Within rVV10, rhombohedral GeSb2S2Te2 (R3m, No. 160) ([11-20]–[0001] shear strain: +2.4%) is found to have a minimum optical phonon frequency ω_min at the Γ point (imaginary modes negative) of 23.96 cm⁻¹.

Within HSE06, tetragonal intermetallic Ti2NbBi (P4/mmm, No. 123) is found to have a minimum optical phonon frequency ω_min at the Γ point (imaginary modes negative) of 119.2 cm⁻¹.

Within PET-OMat-S (machine-learned potential), CsLaSeTe (R3m) is found to have a bulk elastic modulus of 27 GPa.

monoclinic silver tantalate (C2/m, No. 12) (-1.6% equibiaxial strain in (010)) was studied in r²SCAN, where its minimum optical phonon frequency ω_min at the Γ point (imaginary modes negative) equals 32.34 cm⁻¹, its average high-frequency dielectric constant equals 4.735 and its static refractive index n(0) averaged over directions equals 2.176.

Within HSE06+D3(BJ), Sn2S3Te (P-3m1) is found to have a calculated minimum direct energy gap of 1.248 eV.

Within evGW0@r2SCAN, orthorhombic Mg2Hg2S3Se (Pmm2, No. 25) is found to have a calculated band-gap energy of 2.05 eV.

tetragonal intermetallic ScZr3Ga2 (P-4m2, No. 115) was studied in MACE-MPA-0 (machine-learned potential) (remark: without LO-TO splitting), where its ω_max(Γ) equals 215 cm⁻¹.

trigonal InAl2AsBi2 (P3m1, No. 156) was studied in r²SCAN (remark: without LO-TO splitting), where its ω_max(Γ) equals 303 cm⁻¹.

BaAg2SiSe4 (I-42m) (+1.5% biaxial strain in the (001) plane) was studied in HSE06, where its calculated minimum direct energy gap equals 1.944 eV, its E(ε) − E(0) equals 2.659 meV atom⁻¹ and its half-trace of the in-plane stress tensor (compression negative) equals 1.081 GPa.

monoclinic intermetallic Ti2Ni3 (C2/m, No. 12) was studied in MACE-MPA-0 (machine-learned potential), where its G_Hill equals 54.21 GPa, its isotropic Young's modulus in the Voigt–Reuss–Hill (VRH) scheme equals 144.1 GPa, its Poisson's ratio (Hill) equals 0.330, its polycrystalline longitudinal elastic wave velocity v_l equals 5.509 km/s, its speed of sound (shear waves, polycrystal) equals 2.778 km/s and its Debye temperature (elastic) equals 395.9 K.

monoclinic Cd4Mg2TeSSe4 (C2/m, No. 12) (-2.25% equibiaxial strain in (001)) was studied in AM05, where its calculated band-gap energy equals 0.00 eV.

tetragonal YMnSi (yttrium manganese silicide) (P4/nmm, No. 129) was studied in r2SCAN+SOC, where its DOS within ~0.2 eV of E_F equals 0.467 states/eV per atom, its maximum site-projected spin moment equals 2.588 μB and its maximum absolute m_orb over all atomic sites equals 0.006 μB.